DFT results

PBEsol predicts that Mo1 Na1 O2 (R-3m, rhombohedral) has a density ρ of 6.129 g/cm3, an avg. NN distance rNN of 2.163 angstrom, a unit cell dimension a of 2.824 angstrom, a c-axis length of 17.76 angstrom and an avg. NN distance at the Mo site (6 neighbors) of 2.122 angstrom. In experiments on it, a = 2.92, c = 17.12 Å (α-NaFeO2 type).
r2SCAN predicts that BaBe2As2 (I4/mmm) has a density ρ of 5.108 g/cm3, an avg. NN distance rNN of 2.549 angstrom, a unit cell dimension a of 3.871 angstrom, a c-axis length of 13.24 angstrom and an avg. NN distance at the As site (4 neighbors) of 2.339 angstrom.
r2SCAN predicts that Cl5 In3 Na2 (C2/m, monoclinic) has a density ρ of 3.406 g/cm3, an avg. NN distance rNN of 2.861 angstrom, a length of lattice vector b of 4.196 angstrom, a cell angle beta (conventional cell) of 120.4 degrees and a mean nearest-neighbour (NN) distance of chlorine for a coordination number of 6 of 3.048 angstrom.
r2SCAN gives HfScTa2Ga2 (Imma) a density ρ of 10.59 g/cm3, an avg. NN distance rNN of 2.795 angstrom, a unit cell dimension a of 5.525 angstrom, a length of lattice vector b of 5.531 angstrom, a c-axis length of 14.88 angstrom and a mean nearest-neighbour (NN) distance of scandium for a coordination number of 9 of 3.011 angstrom.
r2SCAN predicts that Cs2 Pt1 S2 (Immm, orthorhombic) has a density ρ of 5.968 g/cm3, an avg. NN distance rNN of 2.850 angstrom, a unit cell dimension a of 3.702 angstrom, a length of lattice vector b of 7.538 angstrom, a c-axis length of 10.47 angstrom and an avg. NN distance at the Cs site (17 neighbors) of 3.894 angstrom.
r2SCAN predicts that CaV2O4 (Fd-3m) has a density ρ of 4.104 g/cm3, an avg. NN distance rNN of 2.057 angstrom, a unit cell dimension a of 8.735 angstrom and an avg. NN distance at the Ca site (4 neighbors) of 2.163 angstrom.
HSE06 gives C1 Cs1 N1 O1 (R3m, rhombohedral) a density ρ of 2.628 g/cm3, an avg. NN distance rNN of 1.690 angstrom, a unit cell dimension a of 4.777 angstrom, a c-axis length of 16.78 angstrom and an avg. NN distance at the Cs site (6 neighbors) of 3.186 angstrom.
r2SCAN predicts that Ti2VRh (P4/mmm) has a density ρ of 7.033 g/cm3, an avg. NN distance rNN of 2.675 angstrom, a unit cell dimension a of 3.046 angstrom, a c-axis length of 6.351 angstrom and an avg. NN distance at the Ti site (14 neighbors) of 2.853 angstrom.
r2SCAN gives MgScInGa (Pmmm) a density ρ of 5.296 g/cm3, an avg. NN distance rNN of 3.012 angstrom, a unit cell dimension a of 4.204 angstrom, a length of lattice vector b of 4.315 angstrom, a c-axis length of 4.388 angstrom and an avg. NN distance at the Ga site (12 neighbors) of 3.042 angstrom.
r2SCAN gives Hf1 Li1 Rh1 Sn1 (F-43m, cubic) a density ρ of 10.31 g/cm3, an avg. NN distance rNN of 2.771 angstrom, a unit cell dimension a of 6.400 angstrom and an avg. NN distance at the Sn site (8 neighbors) of 2.771 angstrom.
r2SCAN predicts that lanthanum sulfochloride (Pnma, orthorhombic) has a density ρ of 4.748 g/cm3, an avg. NN distance rNN of 2.907 angstrom, a unit cell dimension a of 7.449 angstrom, a length of lattice vector b of 4.304 angstrom, a c-axis length of 9.006 angstrom and a mean nearest-neighbour (NN) distance of sulfur for a coordination number of 5 of 3.112 angstrom. Measurements on LaSCl (orthorhombic, α-CeSI type, Pbca) find a density of 4.16 g/cm³ (X-ray density, X-ray powder diffraction).
r2SCAN predicts that Pt4 Sb1 (I4/m, tetragonal) has a density ρ of 18.23 g/cm3, an avg. NN distance rNN of 2.690 angstrom, a unit cell dimension a of 6.184 angstrom, a c-axis length of 4.299 angstrom and an avg. NN distance at the Sb site (12 neighbors) of 2.864 angstrom.
PBEsol predicts that Cs1 Li1 Se1 (P4/nmm, tetragonal) has a density ρ of 4.324 g/cm3, an avg. NN distance rNN of 2.955 angstrom, a unit cell dimension a of 4.631 angstrom, a c-axis length of 7.837 angstrom and an avg. NN distance at the Cs site (9 neighbors) of 3.575 angstrom.
r2SCAN+D3(BJ) gives P2 S1 Te2 (R-3m, rhombohedral) a density ρ of 5.015 g/cm3, an avg. NN distance rNN of 2.641 angstrom, a unit cell dimension a of 3.757 angstrom, a c-axis length of 28.38 angstrom and an avg. NN distance at the P site (6 neighbors) of 2.646 angstrom.
PBEsol predicts that Ti2CrN (P-3m1) has a density ρ of 5.592 g/cm3, an avg. NN distance rNN of 2.220 angstrom, a unit cell dimension a of 2.895 angstrom, a c-axis length of 13.24 angstrom and an avg. NN distance at the Ti site (3 neighbors) of 2.069 angstrom.
HSE06 predicts that Cs2KAl3Bi3H3 (R3) has a density ρ of 4.812 g/cm3, an avg. NN distance rNN of 2.228 angstrom, a unit cell dimension a of 7.850 angstrom, a c-axis length of 19.71 angstrom, a mean nearest-neighbour (NN) distance of cesium for a coordination number of 3 of 2.901 angstrom and a mean nearest-neighbour (NN) distance of potassium for a coordination number of 3 of 2.693 angstrom.
PBEsol gives Al3InSe4 (Pm-3m) (+0.8% uniaxial strain along [110]) a density ρ of 5.031 g/cm3, an avg. NN distance rNN of 2.758 angstrom, a shortest bond length from Al to its first coordination sphere of 2.758 angstrom, a maximum distance from Al to its first-shell neighbors of 2.767 angstrom and a mean strain normal to the load axis of -0.320 %.
r2SCAN gives Cs4LiI5 (R-3m) a density ρ of 3.764 g/cm3, an avg. NN distance rNN of 3.692 angstrom, a unit cell dimension a of 5.169 angstrom, a c-axis length of 67.10 angstrom and an avg. NN distance at the Cs site (6 neighbors) of 3.840 angstrom.
r2SCAN gives In2 Pd1 Y3 (P-3m1, trigonal) a density ρ of 6.676 g/cm3, an avg. NN distance rNN of 3.138 angstrom, a unit cell dimension a of 5.185 angstrom, a c-axis length of 6.440 angstrom and an avg. NN distance at the In site (14 neighbors) of 3.409 angstrom.
r2SCAN predicts that Cr2 Ir5 Ru1 (I4/mmm, tetragonal) (remark: doubtful) has a density ρ of 17.62 g/cm3, an avg. NN distance rNN of 2.687 angstrom, a unit cell dimension a of 5.383 angstrom, a c-axis length of 7.585 angstrom, a mean nearest-neighbour (NN) distance of iridium for a coordination number of 12 of 2.688 angstrom and a mean nearest-neighbour (NN) distance of ruthenium for a coordination number of 12 of 2.688 angstrom.
r2SCAN predicts that magnesium ditantalate (C2/m, monoclinic) has a density ρ of 7.198 g/cm3, an avg. NN distance rNN of 1.880 angstrom, a unit cell dimension a of 9.834 angstrom, a length of lattice vector b of 3.755 angstrom, a c-axis length of 6.672 angstrom and a cell angle beta (conventional cell) of 115.4 degrees.
r2SCAN gives Al5 As2 N1 P1 Sb1 (Cm, monoclinic) a density ρ of 3.689 g/cm3, an avg. NN distance rNN of 2.238 angstrom, a unit cell dimension a of 20.24 angstrom, a length of lattice vector b of 3.857 angstrom, a c-axis length of 5.399 angstrom and a cell angle beta (conventional cell) of 105.3 degrees.
PBEsol predicts that Lu1 N4 Zr3 (Pm-3m, cubic) has a density ρ of 8.729 g/cm3, an avg. NN distance rNN of 2.289 angstrom, a unit cell dimension a of 4.579 angstrom and an avg. NN distance at the Lu site (6 neighbors) of 2.289 angstrom.
HSE06 predicts that Ca2 Ge1 S4 Sn1 (P2/m, monoclinic) has a density ρ of 3.595 g/cm3, an avg. NN distance rNN of 2.829 angstrom, a unit cell dimension a of 6.965 angstrom, a length of lattice vector b of 4.016 angstrom, a c-axis length of 6.995 angstrom and a cell angle beta (conventional cell) of 109.3 degrees.